Computed values

one Sc atom on free-standing monolayer 1H-WSe2 with a vacancy of one W and all its six Se neighbours; RPBE on r²SCAN+rVV10 geometries (remark: not checked against measurements; the empty opening is metastable; leaving the opening costs more; this method shows no barrier at that structure); activation energy for penetration of the sheet from the site where it lands: -0.03 eV
one O atom on free-standing monolayer h-BN, 21.8° tilt grain boundary (pentagons and heptagons, B–B bonds), the relaxed defect's two sides differ, and one is called the upper; RPBE-D3(0) on r²SCAN+rVV10 geometries (remark: r2SCAN+rVV10 missed the one such barrier measured; bonds of the sheet break open; only between two bound sites, not for getting free; leaving the opening costs more; partly strain, at r2SCAN+rVV10's lattice constant); barrier to pass through the sheet from where it lands, from above: 2.29 eV; translocation barrier from the lower-side landing site: 1.12 eV